DFT results

1. amorphous oxide with a metal composition of In:Ga:Zn = 4:1:1, In atom (bonded to 5 O at 2.08 to 2.27 Å), pristine structure from quench run 2: r2SCAN with semicore states (remark: such values missed their lab check, which had only other elements; a learned potential made the glass) quadrupole coupling C_Q of ¹¹⁵In -104 MHz
2. monoclinic (P21/c) HfO2 with Al on 6.25% of the cation sites and compensating vacancies on 1.56% of the O sites, clamped to the polar phase's (111) plane at +1% biaxial strain, in its own lowest orientation, one quasi-random Hf30Al2O63 cell: r2SCAN+rVV10 (remark: not checked against measurements; the monoclinic phase is strongly distorted) shortest edge of the pseudocubic cell 5.030 Å, middle edge of the pseudocubic cell 5.157 Å, longest edge of the pseudocubic cell 5.405 Å
3. bond cleavage in CH3C(CH)CH3* yielding CH3C(C)CH3* and H* on the Mo/N-terminated (001) facet of β-phase Mo2N: r2SCAN+rVV10//rev-vdW-DF2 (remark: not checked against measurements) reaction energy (each species adsorbed separately) -0.41 eV
4. In3Ni2 (P-3m1): DFT-PBEsol (remark: not checked against measurements) product ρλ of resistivity and mean free path (constant mean free path, along a) 12.5 ×10⁻¹⁶ Ω m², product ρλ of resistivity and mean free path (constant mean free path, along c) 18.9 ×10⁻¹⁶ Ω m², product ρλ of resistivity and mean free path (constant mean free path, averaged over directions) 14.1 ×10⁻¹⁶ Ω m²
5. the reaction SiHCH3* → CH3* + SiH* on Si-terminated IrSi(011) (axes b < a < c): RPBE//rev-vdW-DF2 (remark: not checked against measurements) reaction energy (each species adsorbed separately) -0.10 eV
6. gas-phase dissociative ionization e⁻ + AlBr3(SMe2) → AlBr2(SMe2) + Br⁺ + 2 e⁻: ωB97M-V//ωB97X-D3(BJ) (remark: not checked against measurements) thermochemical threshold energy at 0 K 16.22 eV
7. BH* dissociation to B* and H* on the Ir(211) surface: RPBE//rev-vdW-DF2 (remark: the saddle is mainly another motion than the bond's breaking) activation barrier from the adsorbed reactant 0.27 eV
8. amorphous oxide with a metal composition of In:Ga:Zn = 1:1:4, Zn atom (bonded to 5 O at 1.99 to 2.23 Å), pristine structure from quench run 1: DFT-r2SCAN (remark: such values missed their lab check; a learned potential made the glass) quadrupole coupling C_Q of ⁶⁷Zn -13.9 MHz, field-gradient asymmetry η 0.55
9. amorphous oxide with a metal composition of In:Ga:Zn = 1:2:1, O atom (neighbours Ga at 1.84 Å (which has 4 O), Ga at 1.96 Å (3 O), Zn at 2.10 Å (4 O), Ga at 2.33 Å (5 O); 2.71 Å from the defect) at an O vacancy (charge +1; the missing O was bonded to 1 In and 2 Ga; nearest metals Ga at 1.7 Å, In at 2.7 Å, Ga at 2.9 Å, Ga at 3.0 Å and Zn at 3.1 Å): HSE06 on r2SCAN geometries (remark: a learned potential made the glass; this form is never the stable one in HSE06) net s spin on the atom (in its PAW sphere) 0.007 electrons, net p spin on the atom (in its PAW sphere) 0.047 electrons
10. intermediate of the gas-phase silylation Ir(acac)(cod) + Si2H6 → Ir(SiH3)(cod) + SiH3OC(CH3)(CHC(CH3)(O)), singlet, whose only reacting bonds are the old Ir-O and the new Ir-Si; acac: acetylacetonate, cod: 1,5-cyclooctadiene: PBE0-D3(BJ)//ωB97X-D3(BJ) (remark: not checked against measurements) enthalpy at 298 K relative to the separated reactants -71.6 kJ/mol
11. gaseous GeCl4, name: germanium tetrachloride: r2SCAN-D4//ωB97X-D3(BJ) (remark: not checked against measurements) adiabatic ionization energy 11.08 eV, vertical electron affinity 0.81 eV, adiabatic electron affinity 2.07 eV, anion vertical detachment energy 3.56 eV
12. indium-doped wurtzite GaN (33.3% of cation sites), (0001)-oriented film at -1% biaxial strain, single Ga32In16N48 special quasirandom structure: DFT-r2SCAN (remark: the same calculation in r2SCAN+rVV10 missed its lab check) optical permittivity perpendicular to c 6.04, optical permittivity along c 6.32
13. amorphous Al2O3 with 7.2 OH per nm², reaction C8H17S* → C8H16 + SH* at a full inhibitor layer of 1-octanethiol (bound by OctSH + OH* → C8H17S* + H2O; 4.5 per nm²), 1.11 nm² cell: transition-state theory on optB88-vdW//r2SCAN+rVV10 (remark: r2SCAN+rVV10 missed its lab check on layers' densities and losses; one patch of a glass that a learned potential made; the loss may only thin the layer; the slab has a lower form; with estimated vibrations) log10 of the net rate per site in s⁻¹, ignoring competing reactions (150 °C) -11.2, log10 of the net rate per site in s⁻¹, ignoring competing reactions (250 °C) -6.4, log10 of the net rate per site in s⁻¹, ignoring competing reactions (350 °C) -3.2, log10 of the net rate per site in s⁻¹, ignoring competing reactions (450 °C) -0.9
14. dissociative ionization of gaseous SiF(OH)2 to SiF(OH)⁺ + OH + 2e⁻ by electron impact: ωB97M-V//ωB97X-D3(BJ) (remark: not checked against measurements) thermochemical threshold energy at 0 K 13.10 eV
15. wurtzite GaN with Li on 8.33% of the cation sites and Si on 16.7% of the cation sites, stress-free, one quasi-random Ga36Si8Li4N48 cell, single domain: DFT-PBEsol (remark: not checked against measurements) elastic constant C11 325 GPa, elastic constant C12 117 GPa, elastic constant C13 87 GPa, elastic constant C33 362 GPa, elastic constant C44 90 GPa
16. amorphous InGaO_x (In/Ga = 1/1), In atom (bonded to 4 O; 3.20 Å from the defect) at an O vacancy holding one H (charge +1; as H on metal; the missing O was bonded to 3 In and 1 Ga; nearest metals Ga at 1.9 Å, In at 2.2 Å, In at 2.5 Å, In at 2.8 Å and In at 3.2 Å): DFT-r2SCAN (remark: such values missed their lab check, which had only other elements; a learned potential made the glass) quadrupole coupling C_Q of ¹¹⁵In 271 MHz, field-gradient asymmetry η 0.52
17. an isolated pair of neutral Be and Ir atoms, lowest electronic state found, classical scattering by the repulsive part of the potential, by centre-of-mass energy: scalar-relativistic PBE0 (remark: not checked against measurements) momentum-transfer cross section (at 100 eV) 2.34 Å², momentum-transfer cross section (at 300 eV) 1.34 Å², momentum-transfer cross section (at 1000 eV) 0.636 Å², momentum-transfer cross section (at 3000 eV) 0.282 Å²
18. SiH4 adsorbed on hydroxylated wurtzite ZnO(0001), with 5.6 bridging OH per nm², coverage 0.92 per nm², intact: RPA+rSE@PBEsol//r2SCAN+rVV10 (remark: not checked against measurements; the slab has an unscreened polarization field; at best metastable, as a reacted form is lower in r2SCAN+rVV10; a bond of the surface opens) adsorption energy (negative if bound) -0.54 eV
19. t-phase (P42/nmc) HfO2 with Sn dopants on 6.25% of cation sites and non-charge-compensating vacancies on 3.12% of O sites, zero pressure, one Hf30Sn2O62 SQS: r2SCAN+rVV10 (remark: this method missed its lab check) energy relative to the polar Pca21 phase 47.9 meV per formula unit
20. m-O2Zr, aluminum interstitial: DFT-HSE06 (remark: a lower state may be missing; a further charge may be stable; this method missed its lab check) highest stable charge 3 e, lowest stable charge 0.00 e
21. bare molybdenum(110), reaction SiMe2(NMe2)2 → SiMe2(NMe2)* + NMe2* (SiMe2(NMe2)2 = bis(dimethylamino)dimethylsilane), lateral cell area: 1.12 nm²: r2SCAN+rVV10 (remark: this method missed its lab check on barriers; crowded by its periodic images) activation barrier (from the adsorbed state) 0.10 eV, transition-state energy (relative to the separated reactants) -1.74 eV
22. amorphous oxide with a metal composition of In:Ga:Zn = 5:1:3, O atom (bonded to 3 In and 1 Zn; 2.50 Å from the defect) at an O vacancy holding two H (charge 0; as two H on metals; the missing O was bonded to 3 In and 1 Ga; nearest metals Ga at 1.9 Å, In at 2.3 Å, In at 2.3 Å, In at 2.4 Å and In at 3.5 Å): HSE06 on r2SCAN geometries (remark: such values missed their lab check; a learned potential made the glass) quadrupole coupling C_Q of ¹⁷O 4.20 MHz
23. amorphous Ta2O5 with 4.7 OH per nm², reaction Ru(tmm)(CO)3 → Ru(tmm)(CO)2* + CO (Ru(tmm)(CO)3 = tricarbonyl(trimethylenemethane)ruthenium) at a full inhibitor layer of bis(dimethylamino)dimethylsilane (bound by SiMe2(NMe2)2 + H* → SiC4H12N* + C2H7N; 3.1 per nm²), less one molecule per cell,, 1.27 nm² cell, gas at 10 Pa: transition-state theory on rev-vdW-DF2//r2SCAN+rVV10 (remark: not checked against measurements; one patch of a glass that a learned potential made; other bonds change too; the slab has a lower form; with estimated vibrations) log10 of the net rate per site in s⁻¹, ignoring competing reactions (150 °C) -18.9, log10 of the net rate per site in s⁻¹, ignoring competing reactions (250 °C) -15.5, log10 of the net rate per site in s⁻¹, ignoring competing reactions (350 °C) -13.1
24. HfO2 (Pca21), S migration by the interstitial mechanism, path: the lowest for long-range travel along one line, charge +2: DFT-PBEsol (remark: a rival form or path lies close; not checked against measurements) migration volume (positive if pressure raises the barrier) 3.5 Å³, slope of the migration barrier with tensile biaxial strain in the (001) plane -142 meV/%, slope of the migration barrier with tensile strain under uniaxial stress along [100] -97 meV/%
25. clean (111) surface of Rh, reaction SiH3* → SiH2* + H* (further dissociation; following SiH4 → SiH3* + H*; the grafted Si is bonded to three Rh of the surface), 0.99 nm² slab cell: rev-vdW-DF2//r2SCAN+rVV10 (remark: not checked against measurements; a ligand had already left the adsorbed group, unlike in the equation; its electronic state is in doubt; r2SCAN+rVV10's magnetism here may be an artefact; the starting fragment isn't quite the equation's) reaction energy 0.12 eV, reaction energy (to the product, at the best site found) 0.00 eV
26. surface-bound SiH on the Si-terminated (112) plane of tetragonal-phase WSi2, simulation cell of 1.24 nm² in the surface plane: rev-vdW-DF2 (remark: not checked against measurements; the surface itself rearranges) mean formation energy per adsorbate (2.4 per nm², against SiH4(g) and H2(g)) -0.36 eV, mean formation energy per adsorbate (4.8 per nm², against SiH4(g) and H2(g)) -0.35 eV, mean formation energy per adsorbate (10.5 per nm², against SiH4(g) and H2(g)) -0.28 eV, mean formation energy per adsorbate (12.1 per nm², against SiH4(g) and H2(g)) -0.22 eV
27. C (Fd-3m), O on C's site, charge -1, 1 unpaired electron, no free-carrier scattering, 1e20 defects/cm³: PBEsol (partly with r2SCAN force constants) + T-matrix and Boltzmann transport (remark: the same calculation in r2SCAN missed its lab check on dopants that give free carriers; leaves out scattering by the defect's spin or reorientation; rough, as its spin state depends on the k-points) mean phonon-defect scattering rate (4 THz) 0.61 ns⁻¹, mean phonon-defect scattering rate (6 THz) 4.7 ns⁻¹, mean phonon-defect scattering rate (8 THz) 89 ns⁻¹, mean phonon-defect scattering rate (12 THz) 230 ns⁻¹, mean phonon-defect scattering rate (16 THz) 130 ns⁻¹, mean phonon-defect scattering rate (24 THz) 110 ns⁻¹
28. ionizing collision of an electron with a free SnS molecule yielding Sn + S⁺ + 2e: B2GP-PLYP-D3(BJ)//ωB97X-D3(BJ) (remark: not checked against measurements; an atom's spin-orbit lowering may be too small) thermochemical threshold energy at 0 K 15.13 eV
29. dissociative electron attachment to gas-phase IrF2(OH) producing IrF2⁻ and OH: r2SCAN-D4//ωB97X-D3(BJ) (remark: not checked against measurements) thermochemical threshold energy at 0 K 0.27 eV
30. gaseous ZnMe(NEtMe), name: (ethylmethylamido)(methyl)zinc: ωB97X-D3(BJ) zero-point energy 3.969 eV
31. a-SiO2 with a surface OH coverage of 4.1 per nm², reaction O-H* + Mo(cht)(CO)3 → O-Mo(CO)3(cht·H)* (Mo(cht)(CO)3 = tricarbonyl(cycloheptatriene)molybdenum) at a full inhibitor layer of bis(dimethylamino)dimethylsilane (bound by SiMe2(NMe2)2 + H* → SiC4H12N* + C2H7N; 2.1 per nm²), cell footprint 1.45 nm², gas pressure set to 10 Pa: transition-state theory on r2SCAN+rVV10 (remark: not checked against measurements; one patch of a glass that a learned potential made; the product can fall back, so it assumes a further step that takes 1 s; the slab has a lower form; with estimated vibrations) log10 of the net rate per site in s⁻¹, ignoring competing reactions (150 °C) -18.2, log10 of the net rate per site in s⁻¹, ignoring competing reactions (250 °C) -17.4, log10 of the net rate per site in s⁻¹, ignoring competing reactions (350 °C) -16.9
32. gaseous HfCl2(Me-amd), name: dichloro(N,N'-dimethylacetamidinato)hafnium: ωB97M-V//ωB97X-D3(BJ) (remark: not checked against measurements) adiabatic electron affinity 0.56 eV